First-principles data

| Crystal | System | Functional | Remark | Result |
|---|---|---|---|---|
| low-density a-InGaZnO₄ (ρ = 5.24 g/cm³) | O atom (bonded to 1 In, 1 Ga and 1 Zn; 3.00 Å from the defect) at an O vacancy (charge +2; the missing O was bonded to 2 Ga and 2 Zn; nearest metals Zn at 1.8 Å, Zn at 2.5 Å, Ga at 2.5 Å, Ga at 2.6 Å and Zn at 3.5 Å) | LAK on r2SCAN geometries | such values missed their lab check; a learned potential made the glass; includes a lasting rearrangement of the glass | quadrupole coupling C_Q of ¹⁷O 2.93 MHz |
| amorphous phase of In-Ga-Zn-O with 2:1:1 cation stoichiometry | O atom (bonded to 2 In and 1 Zn; 3.80 Å from the defect) at an O vacancy (charge +2; the missing O was bonded to 2 In and 2 Zn; nearest metals Zn at 1.8 Å, Zn at 2.1 Å, In at 2.3 Å, In at 2.7 Å and Ga at 3.3 Å) | r2SCAN | such values missed their lab check; a learned potential made the glass; includes a lasting rearrangement of the glass; the sign means little, as η is near 1 | quadrupole coupling C_Q of ¹⁷O 1.64 MHz; field-gradient asymmetry η 0.95 |